Simulation summary

Task: estimate the PBE result for Pd8NiAs (#12).
Answer: volume 14.9 Å^3/atom